Computed values

Task: estimate the r2SCAN meta-GGA result for monoclinic RaC₂O₄·H₂O in C2/m, #12.
Answer: atomic volume 12.5 Å³/atom

Task: estimate the r2SCAN+rVV10 result for tetragonal Rb₄FeSe₄ in P4₂/nmc, #137.
Answer: atomic volume 35.0 Å³/atom